spinel zinc gallate [#227], uniaxially strained by +1.6% along [001] by DFT (PBEsol) (remark: doubtful) -> direction-averaged hole mass m_h (harmonic mean) 1.611 m_0
Ba2PdAg3Ga4 [#115] by DFT (PBEsol) -> ΔH_f -0.39 eV atom⁻¹
σ-Ta2Al [#136], (001) plane strained biaxially by +1.2% by EAM (force field) -> atomic volume 18.4 Å^3/atom
Ru2Rh3Ag3 [Pmm2] by DFT (r2SCAN) -> magnetic moment per atom 0.62 μB/atom